{"compound": "amorphous indium-zinc oxide (1:2 In:Zn)", "system": "Zn atom (bonded to 4 O at 1.91 to 2.14 Å), quenched structure 2, no defects", "method": "r2SCAN with semicore states", "remark": "such values missed their lab check; a learned potential made the glass", "quadrupole coupling C_Q of ⁶⁷Zn [MHz]": 26.8}
{"compound": "amorphous In-Ga-Zn oxide (In:Ga:Zn = 1:1:4)", "system": "Zn atom (bonded to 4 O; 3.12 Å from the defect) at interstitial H (charge -1; as a hydroxyl; nearest metals Zn at 2.5 Å, Zn at 2.5 Å, Zn at 2.5 Å, Zn at 2.6 Å and Zn at 3.1 Å)", "method": "DFT (r2SCAN)", "remark": "such values missed their lab check; a learned potential made the glass; metals trap two of the electrons, and in HSE06 such forms are almost never as stable as charge +1", "quadrupole coupling C_Q of ⁶⁷Zn [MHz]": 19.0, "field-gradient asymmetry η": 0.72}
{"compound": "amorphous indium-zinc oxide (1:3 In:Zn)", "system": "Zn atom (bonded to 4 O; 3.94 Å from the defect) at an O vacancy (charge +2; the missing O was bonded to 4 In; nearest metals In at 2.2 Å, In at 2.5 Å, In at 2.6 Å, In at 2.6 Å and Zn at 2.9 Å)", "method": "LAK on r2SCAN geometries", "remark": "such values missed their lab check; a learned potential made the glass", "quadrupole coupling C_Q of ⁶⁷Zn [MHz]": 21.7}
{"compound": "amorphous form of InGaZnO4", "system": "Zn atom (bonded to 4 O at 1.89 to 2.14 Å), quenched structure 6, no defects", "method": "LAK on r2SCAN geometries", "remark": "such values missed their lab check; a learned potential made the glass", "quadrupole coupling C_Q of ⁶⁷Zn [MHz]": 20.7}
{"compound": "amorphous In-Ga-Zn oxide (In:Ga:Zn = 5:1:6)", "system": "Zn atom (bonded to 4 O; 3.44 Å from the defect) at an O vacancy (charge +2; the missing O was bonded to 2 In and 1 Ga; nearest metals In at 2.2 Å, Ga at 2.5 Å, Zn at 3.2 Å, Zn at 3.3 Å and In at 3.3 Å)", "method": "DFT (r2SCAN)", "remark": "such values missed their lab check; a learned potential made the glass; includes a lasting rearrangement of the glass", "quadrupole coupling C_Q of ⁶⁷Zn [MHz]": -20.0, "field-gradient asymmetry η": 0.33}
{"compound": "amorphous In-Ga-Zn oxide (In:Ga:Zn = 3:1:2)", "system": "Zn atom (bonded to 4 O at 1.97 to 2.04 Å), defect-free, quenched sample 3", "method": "HSE06 on r2SCAN geometries", "remark": "such values missed their lab check; a learned potential made the glass", "quadrupole coupling C_Q of ⁶⁷Zn [MHz]": 13.7}
{"compound": "amorphous In-Ga-Zn oxide (In:Ga:Zn = 1:3:2)", "system": "Zn atom (bonded to 4 O; 2.58 Å from the defect) at an O vacancy holding one H (charge +1; as H on metal; the missing O was bonded to 1 In, 1 Ga and 2 Zn; nearest metals Ga at 1.8 Å, Zn at 1.9 Å, In at 2.4 Å, Zn at 2.6 Å and Ga at 3.6 Å)", "method": "LAK on r2SCAN geometries", "remark": "such values missed their lab check; a learned potential made the glass", "quadrupole coupling C_Q of ⁶⁷Zn [MHz]": 26.5}
{"compound": "amorphous In-Ga-Zn oxide (In:Ga:Zn = 2:1:3)", "system": "Zn atom (bonded to 4 O at 1.92 to 1.98 Å), defect-free, quenched sample 2", "method": "HSE06 on r2SCAN geometries", "remark": "such values missed their lab check; a learned potential made the glass", "quadrupole coupling C_Q of ⁶⁷Zn [MHz]": -11.7}
{"compound": "amorphous oxide with a metal composition of In:Ga:Zn = 1:3:6", "system": "Zn atom (bonded to 4 O; to 3 O without the defect; 2.91 Å from the defect) at interstitial H (charge -1; as a hydroxyl; nearest metals Zn at 2.4 Å, Zn at 2.4 Å, In at 2.6 Å, Zn at 2.7 Å and Zn at 2.7 Å)", "method": "HSE06 on r2SCAN geometries", "remark": "such values missed their lab check; a learned potential made the glass; metals trap two of the electrons, and in HSE06 such forms are almost never as stable as charge +1", "quadrupole coupling C_Q of ⁶⁷Zn [MHz]": 23.8}
{"compound": "amorphous gallium-zinc oxide (1:2 Ga:Zn)", "system": "Zn atom (bonded to 4 O at 1.93 to 2.03 Å), quenched structure 1, no defects", "method": "HSE06 on r2SCAN geometries", "remark": "such values missed their lab check; a learned potential made the glass", "quadrupole coupling C_Q of ⁶⁷Zn [MHz]": -15.7}
{"compound": "amorphous oxide with a metal composition of In:Ga:Zn = 2:1:1", "system": "Zn atom (bonded to 5 O at 1.95 to 2.44 Å), quenched structure 6, no defects", "method": "r2SCAN with semicore states", "remark": "such values missed their lab check; a learned potential made the glass", "quadrupole coupling C_Q of ⁶⁷Zn [MHz]": -18.0}
{"compound": "amorphous indium-zinc oxide (1:5 In:Zn)", "system": "Zn atom (bonded to 4 O at 1.93 to 2.04 Å), quenched structure 2, no defects", "method": "r2SCAN with semicore states", "remark": "such values missed their lab check; a learned potential made the glass", "quadrupole coupling C_Q of ⁶⁷Zn [MHz]": -15.6}
{"compound": "amorphous Ga-Zn oxide (Ga:Zn = 1:5)", "system": "Zn atom (bonded to 3 O; 1.90 Å from the defect) at an O vacancy (charge 0; the missing O was bonded to 4 Zn; nearest metals Zn at 1.4 Å, Zn at 1.9 Å, Zn at 1.9 Å, Ga at 3.3 Å and Zn at 3.5 Å)", "method": "LAK on r2SCAN geometries", "remark": "such values missed their lab check; a learned potential made the glass", "quadrupole coupling C_Q of ⁶⁷Zn [MHz]": 26.9}
{"compound": "amorphous oxide with a metal composition of In:Ga:Zn = 5:1:3", "system": "Zn atom (bonded to 4 O; 2.94 Å from the defect) at an O vacancy holding one H (charge +1; as H on metal; the missing O was bonded to 1 Ga and 2 Zn; nearest metals Ga at 1.8 Å, Zn at 2.0 Å, Zn at 2.3 Å, Zn at 2.9 Å and Zn at 3.2 Å)", "method": "LAK on r2SCAN geometries", "remark": "such values missed their lab check; a learned potential made the glass", "quadrupole coupling C_Q of ⁶⁷Zn [MHz]": 25.2}